Simulation summary

| compound | space group | theory | result |
|---|---|---|---|
| Sc-Ni-Au compound Sc5Ni2Au | I4/mcm | r²SCAN | interstitial electron count per f.u. 0.10 |
| BaPd2Si2 (barium palladium silicide) | C2/c | r²SCAN | imaginary part of the dielectric constant due to interband transitions at 3 eV 7.5; imaginary part of the dielectric constant due to interband transitions at 5 eV 5.4 |
| C12H8Cl2O9Pb2S2 | P-1 | r²SCAN+rVV10 | E_hull 245 meV/atom; cohesive energy (E_coh) 4.92 eV per atom; volumetric mass density 3.29 g/cm^3; heat of formation with spin-orbit effects included -0.568 eV per atom |
| melilite-type Pr2Be2SiO7 | - | r²SCAN shifted to the HSE06 gap | ordinary-ray index of refraction at a wavelength of 589 nm 1.86; RI at 589 nm (along c) 1.83 |
| BaRu2O8 (barium ruthenium oxide) | C2/m | r²SCAN | average Ba Bader charge 1.72 e; average Ru Bader charge 2.26 e; average O Bader charge -0.78 e |
| ZnMnTi(PO4)3 | Cc | r²SCAN+U | incompressibility 137 GPa |
| Mn-Co-Ru compound Mn5Co4Ru | P4/mmm | r²SCAN | average Bader volume of Mn 10.5 Å³; average Bader volume of Co 12.5 Å³; average Bader volume of Ru 16.3 Å³ |
| Sc-Ni-Cu compound Sc2NiCu | P4/mmm | r²SCAN | modulus of rigidity (G) 44.6 GPa; elastic modulus (E) 117 GPa; ν 0.32; volumetric mass density 5.42 g/cm^3; bulk modulus 106 GPa; universal anisotropy factor A_U 0.05 |
| C11H12N2OS | P-1 | r²SCAN+rVV10 | electric field gradient V_zz at O -14.7 ×10²¹ V/m²; asymmetry parameter of the electric field gradient at O 0.07; size of the O NMR quadrupolar coupling C_Q 9.12 MHz; highest ν_NQR(O) 2.73 MHz; electric field gradient V_zz at S 17.7 ×10²¹ V/m²; asymmetry parameter of the electric field gradient at S 0.80 |
| TlNiSO4 | P21/m | r²SCAN+U | S 3p electron count per atom (filled states) 1.2; DOS-weighted average of E − E_VBM over occupied S 3p states -8.53 eV; O 2p electron count per atom (filled states) 4.9; DOS-weighted average of E − E_VBM over occupied O 2p states -5.29 eV |
| Nb-Ni-Pd compound Nb2NiPd | P4/mmm | r²SCAN | PDOS(E_F) of niobium 4d orbitals per eV per atom of Nb 1.11; PDOS(E_F) of nickel 3d orbitals per eV per atom of Ni 0.76; PDOS(E_F) of palladium 4d orbitals per eV per atom of Pd 0.28 |
| Cs4CaPu3O12 | Im-3m | r²SCAN | m(Pu) 2.02 μ_B |
| CaLa2Fe3O9 (calcium lanthanum iron oxide) | Pnma | r²SCAN+U | theoretical E_gap 0.18 eV |
| Rb2CeSb2O6 | C2/m | r²SCAN+rVV10 | average Rb Bader charge 0.83 e; average Ce Bader charge 2.44 e; average Sb Bader charge 1.79 e; average O Bader charge -1.28 e |
| ScTa2S4 | Imm2 | r²SCAN | mean atomic volume 18.4 Å3/atom |
| KNaSmNbO5 | P4/nmm | r²SCAN | n-type DOS effective mass 0.87 m_e; CB effective density of states at room temperature 2e+19 cm^-3; energy separation to the next conduction band 0.24 eV; hole effective mass 1.7 m_e; m_dh* 3.1 m_e; effective density of states in the valence band at room temperature 1.4e+20 cm^-3 |